DFT results

PBE run on chalcopyrite MgSnAs2(1 1 0) surface (I-42d, No. 122), 6.5 Å film finished: ionisation energy = 5.09 eV
GFN1-xTB (tight binding) run on Al5InP5As (R3, No. 146) finished: Hill shear modulus = 32.08 GPa, E_Hill = 83.12 GPa, elastic stiffness c11 = 114.2 GPa, elastic stiffness c12 = 49.04 GPa, elastic stiffness c13 = 36.72 GPa, elastic stiffness c33 = 136.2 GPa